Computed values

Formula  Symmetry  Theory  Modulus of rigidity [GPa]  Young's modulus of elasticity [GPa]
barium mercury silicide Ba2HgSi  Fm-3m, #225  r²SCAN  21  51
MgCrRhS4  Imma  r²SCAN  36  95
Cu2MgGeO4  P2/m, #10  GGA-PBEsol  63  167
Sb5Te4  P-3m1, #164  r²SCAN+D4  9  25
lithium silver bismuth antimonide Li8Ag4BiSb3  P-43m, #215  r²SCAN+rVV10  23  60
Mg3Zr4N7  Cmmm  r²SCAN+rVV10  158  381
anti-bixbyite trimagnesium dinitride  -  r²SCAN  86  207
sodium platinum phosphide NaPt3P  P4/nmm, #129  GGA-PBEsol  59  158